r2SCAN gives a Zn atom (neighbours O at 1.94, 2.02, 2.08 and 2.24 Å; H at 1.78 Å; nearest metal Zn at 2.93 Å; 1.78 Å from the defect) at interstitial H (charge -1; as H on metal; nearest metals Zn at 1.8 Å, Ga at 1.8 Å, In at 2.1 Å, In at 2.7 Å and Zn at 3.1 Å) in am-InGaZnO4 (remark: not checked against measurements; a learned potential made the glass; usually not the lowest form at this charge; without the cell's charged background, about 0.2 eV higher per unit of positive charge; with the core hole its sign may differ) a ΔE_B(Zn 1s, initial state) with respect to the pristine-film Zn average of -0.41 eV and an initial-state Zn 1s core-level shift (CLS) from the same atom's binding energy in the pristine structure of -0.27 eV.

r2SCAN gives a Zn atom (bonded to 4 O; 2.54 Å from the defect) at interstitial H (charge -1; as a hydroxyl; nearest metals Zn at 2.2 Å, Ga at 2.3 Å, Zn at 2.5 Å, Zn at 2.6 Å and Zn at 2.7 Å) in a-Ga-Zn-O (cation ratio Ga:Zn = 1:5) (remark: not checked against measurements; a learned potential made the glass; metals trap two of the electrons, and in HSE06 such forms are almost never as stable as charge +1; includes a lasting rearrangement of the glass; without the cell's charged background, about 0.2 eV higher per unit of positive charge; with the core hole its sign may differ) a ΔE_B(Zn 1s, initial state) with respect to the pristine-film Zn average of 0.13 eV and an initial-state Zn 1s core-level shift (CLS) from the same atom's binding energy in the pristine structure of -0.67 eV.